Computed values

| Formula | Space group | Case | Functional | Remark | Result |
|---|---|---|---|---|---|
| (0 0 1) YScAl2 surface | P4/mmm | terminated by Al over Sc | DFT-r2SCAN | - | E_vac − EF 4.01 eV |
| (1 0 1) MoCr2MnAl2 surface | P4mm | terminated by CrMn0.5 (out of CrMn) over 2 Al | DFT-r2SCAN | - | E_vac − EF 3.86 eV |
| CoSBr | Pmmn | - | r2SCAN+rVV10 | - | V/N 19.6 Å³/atom |
| normal spinel Mg2TiO4 | - | F(O) defect | r2SCAN with HSE06 band edges | - | zero-phonon line for hole capture in charge state 0 4.52 eV; relaxation energy for hole capture in charge state 0 1.48 eV; mean phonon energy of the q → q + 1 hole-capture transition with q = 0 54 meV; lower bound on the Huang–Rhys factor S for hole capture in charge state 0 27.2; classical energy barrier for hole capture by multiphonon emission at charge 0 1.56 eV; free-to-bound emission peak (radiative hole capture, initial q = 0) 3.04 eV |
| L21 ScPd2Al | - | neutral V(Pd) defect, Pd-rich | DFT-r2SCAN | - | E_f (unrelaxed) 1.85 eV; change in total magnetization 0.0 μ_B |
| AlF3 | P4/nmm | H(i) defect, in the growth that favours it most | r2SCAN with HSE06 band edges | - | formation energy with the Fermi level at midgap 2.07 eV |
| (1 0 0) ReO3-type WO3 surface | - | terminated by half a layer of O over WO2 | DFT-r2SCAN | - | surface energy per unit area 0.48 J/m^2 |
| Be2SnGeP4 | I-4 | Sb on Sn's site, in the growth that favours it most | r2SCAN with HSE06 band edges | further charges may be stable | formation energy at the VBM for charge state +1 0.29 eV; formation energy at the VBM for charge state 0 1.57 eV |